Computed values

HSE06 gives an O vacancy holding one H (charge 0; as H on metal; the missing O was bonded to 1 In, 1 Ga and 2 Zn; nearest metals Ga at 1.9 Å, Zn at 2.4 Å, Zn at 2.5 Å, In at 2.9 Å and Ga at 3.4 Å) in amorphous InGaZnO₄ generated with a cooling rate of 270 K/ps (remark: not checked against measurements; a learned potential made the glass) an energy with respect to the mean of the two adjacent charge states (positive means this state is never stable) of 0.45 eV.
HSE06 gives an O vacancy (charge +1; the missing O was bonded to 1 Ga and 2 Zn; nearest metals Ga at 1.9 Å, Zn at 2.2 Å, Zn at 2.3 Å, Zn at 3.3 Å and Zn at 3.4 Å) in amorphous Ga-Zn oxide (Ga:Zn = 1:2) (remark: not checked against measurements; a learned potential made the glass) an energy with respect to the mean of the two adjacent charge states (positive means this state is never stable) of 0.44 eV.
HSE06 gives an O vacancy holding one H (charge 0; as H on metal; the missing O was bonded to 1 In and 2 Ga; nearest metals Ga at 1.8 Å, Ga at 1.9 Å, In at 2.2 Å, Ga at 3.5 Å and Ga at 3.8 Å) in amorphous oxide with a metal composition of In:Ga:Zn = 2:3:1 (remark: not checked against measurements; a learned potential made the glass) an energy with respect to the mean of the two adjacent charge states (positive means this state is never stable) of 1.31 eV.
HSE06 predicts that an O vacancy (charge +1; the missing O was bonded to 2 In and 1 Zn; nearest metals Zn at 1.7 Å, In at 2.1 Å, In at 2.1 Å, Zn at 2.9 Å and Zn at 3.2 Å) in amorphous In-Zn oxide (In:Zn = 1:2) (remark: not checked against measurements; a learned potential made the glass) has an energy with respect to the mean of the two adjacent charge states (positive means this state is never stable) of 0.24 eV.
HSE06 predicts that an O vacancy holding one H (charge 0; as H on metal; the missing O was bonded to 2 Ga and 1 Zn; nearest metals Ga at 1.7 Å, Ga at 2.1 Å, Zn at 2.2 Å, Ga at 3.1 Å and Ga at 3.3 Å) in amorphous Ga-Zn-O with Ga:Zn = 2:1 (remark: not checked against measurements; a learned potential made the glass; it may ionize in a larger cell) has an energy with respect to the mean of the two adjacent charge states (positive means this state is never stable) of 0.54 eV.
HSE06 predicts that an O vacancy (charge +1; the missing O was bonded to 3 Ga; nearest metals Ga at 1.8 Å, Ga at 1.9 Å, Ga at 2.5 Å, Zn at 3.1 Å and Ga at 3.4 Å) in amorphous Ga-Zn oxide (Ga:Zn = 5:1) (remark: not checked against measurements; a learned potential made the glass) has an energy with respect to the mean of the two adjacent charge states (positive means this state is never stable) of 1.25 eV.
HSE06 gives an O vacancy (charge +1; the missing O was bonded to 3 Ga; nearest metals Ga at 1.2 Å, Ga at 1.8 Å, Ga at 3.3 Å, Ga at 3.6 Å and Ga at 3.6 Å) in amorphous In-Ga-O with In:Ga = 1:5 (remark: not checked against measurements; a learned potential made the glass) an energy with respect to the mean of the two adjacent charge states (positive means this state is never stable) of 0.56 eV.
HSE06 gives an O vacancy (charge +1; the missing O was bonded to 4 In; nearest metals In at 1.8 Å, In at 2.1 Å, In at 2.2 Å, In at 2.6 Å and In at 3.6 Å) in amorphous oxide with a metal composition of In:Ga:Zn = 4:1:1 (remark: not checked against measurements; a learned potential made the glass) an energy with respect to the mean of the two adjacent charge states (positive means this state is never stable) of 0.80 eV.
HSE06 predicts that an O vacancy holding one H (charge 0; as H on metal; the missing O was bonded to 2 In and 1 Ga; nearest metals In at 2.0 Å, In at 2.1 Å, In at 3.4 Å, In at 3.5 Å and In at 3.7 Å) in amorphous In-Ga-O with In:Ga = 3:1 (remark: not checked against measurements; a learned potential made the glass) has an energy with respect to the mean of the two adjacent charge states (positive means this state is never stable) of 1.31 eV.
HSE06 predicts that an O vacancy (charge +1; the missing O was bonded to 1 Ga and 3 Zn; nearest metals Ga at 1.8 Å, Zn at 2.1 Å, Zn at 2.2 Å, Zn at 2.2 Å and In at 2.9 Å) in amorphous In-Ga-Zn oxide (In:Ga:Zn = 1:1:2) (remark: not checked against measurements; a learned potential made the glass; it may ionize in a larger cell) has an energy with respect to the mean of the two adjacent charge states (positive means this state is never stable) of 1.06 eV.
HSE06 gives an O vacancy (charge +1; the missing O was bonded to 4 In; nearest metals In at 2.0 Å, In at 2.2 Å, In at 2.3 Å, In at 2.7 Å and In at 3.4 Å) in am-In₂O₃ (remark: not checked against measurements; a learned potential made the glass; it may ionize in a larger cell) an energy with respect to the mean of the two adjacent charge states (positive means this state is never stable) of 0.70 eV.
HSE06 predicts that an O vacancy (charge +1; the missing O was bonded to 2 In and 2 Zn; nearest metals In at 1.9 Å, In at 2.3 Å, Zn at 2.3 Å, Zn at 2.4 Å and Zn at 3.4 Å) in amorphous oxide with a metal composition of In:Ga:Zn = 1:3:2 (remark: not checked against measurements; a learned potential made the glass) has an energy with respect to the mean of the two adjacent charge states (positive means this state is never stable) of 0.36 eV.
HSE06 gives an O vacancy (charge +1; the missing O was bonded to 1 Ga and 2 Zn; nearest metals Zn at 1.7 Å, Ga at 1.9 Å, Zn at 2.1 Å, Ga at 3.1 Å and Ga at 3.4 Å) in amorphous Ga-Zn-O with Ga:Zn = 1:1 (remark: not checked against measurements; a learned potential made the glass) an energy with respect to the mean of the two adjacent charge states (positive means this state is never stable) of 1.45 eV.
HSE06 gives an O vacancy (charge +1; the missing O was bonded to 3 Ga; nearest metals Ga at 1.7 Å, Ga at 1.9 Å, Ga at 2.6 Å, Ga at 3.4 Å and Zn at 3.4 Å) in amorphous In-Ga-Zn oxide (In:Ga:Zn = 1:2:1) (remark: not checked against measurements; a learned potential made the glass) an energy with respect to the mean of the two adjacent charge states (positive means this state is never stable) of 0.86 eV.
HSE06 predicts that an O vacancy holding one H (charge 0; as H on metal; the missing O was bonded to 2 In, 1 Ga and 1 Zn; nearest metals In at 2.0 Å, In at 2.1 Å, In at 2.5 Å, Zn at 2.6 Å and Ga at 3.2 Å) in amorphous In-Ga-Zn oxide (In:Ga:Zn = 3:1:1) (remark: not checked against measurements; a learned potential made the glass) has an energy with respect to the mean of the two adjacent charge states (positive means this state is never stable) of 1.70 eV.